Calculated properties

| Compound | Symmetry | Case | Functional | Formation energy with Fermi level in mid gap [eV] |
|---|---|---|---|---|
| black phosphorus | - | substitutional Se dopant, in the growth that favours it most | r2SCAN+rVV10 with HSE06 band edges | 1.36 |
| Mg3HgSe4 | Pmn21 | V on Mg's site, site 4b at 0.25 0.33 0.5, in the growth that favours it most | r2SCAN+rVV10 with HSE06 band edges | 0.80 |
| ZnGeAsP | Cc | Ge vacancy, in the growth that favours it most | r2SCAN with HSE06 band edges | 1.66 |
| Ba3Y2O6 | I4/mmm | Ba monovacancy, site 4e at 0 0 0.18, in the growth that favours it most | r2SCAN with HSE06 band edges | 0.33 |